orthorhombic NbMoB2 (space group Amm2) / DFT-r2SCAN / electron-phonon coupling constant λ: 0.546 / electrons' mean free path at 300 K: 7.162 nm
orthorhombic Nb2Al3 (space group Fdd2) / DFT-r2SCAN / electron-phonon coupling constant λ: 0.588 / electrons' mean free path at 300 K: 2.877 nm
Nb3Sb (space group Pm-3n), +2.4% biaxial strain in the (110) plane / DFT-PBEsol / electron-phonon coupling constant λ: 0.349 / electrons' mean free path at 300 K: 5.094 nm [measured: unstrained Nb3Sb (A15, Pm-3n): electron–phonon coupling constant = 0.3]
cubic Li2MgZn (space group Fm-3m) / DFT-r2SCAN / electron-phonon coupling constant λ: 0.524 / electrons' mean free path at 300 K: 9.561 nm
Ti2HfCN2 (space group Imm2) / DFT-r2SCAN / electron-phonon coupling constant λ: 0.549 / electrons' mean free path at 300 K: 5.198 nm
ZrTa2VSi2 (space group Cm) / DFT-r2SCAN / electron-phonon coupling constant λ: 0.527 / electrons' mean free path at 300 K: 3.077 nm
orthorhombic Ca2Pd2In (space group Immm), constrained to the Ca2Pd2Ag lattice / DFT-PBEsol / electron-phonon coupling constant λ: 0.277 / electrons' mean free path at 300 K: 10.72 nm
TaRu4Al3 (space group Pmmm) / DFT-r2SCAN / electron-phonon coupling constant λ: 0.279 / electrons' mean free path at 300 K: 10.25 nm